Calculations on the etch step (*N)2(*NH)SiF + HF(g) → (*N)2SiF2···*NH2 (HF adding across the Si-N back bond (to *NH)) on amorphous Si3N4 with 4.3 F and 4.3 NH per nm² (at the Si that starts bonded to F at 1.59, N at 1.69, N at 1.80 and N at 1.84 Å, 1.16 nm² cell) with r²SCAN+rVV10 (remark: its edge-sharing tetrahedra may be unusually reactive; one patch of a glass that a learned potential made; one site of one small amorphous model; other bonds change too; the surface is metastable, as it has a lower form) yield a vibrational zero-point correction to the product energy with respect to the infinitely separated reactants of 0.15 eV.
With r²SCAN+rVV10, we obtain for the reaction H2O → OH* + H* (dissociative adsorption) on bare p(2×2)-reconstructed Si(100) with tilted dimers (1.18 nm² cell) (remark: the path was followed in a higher electronic state) a zero-point correction to the energy of reaction, from isolated reactants to the product of 0.02 eV.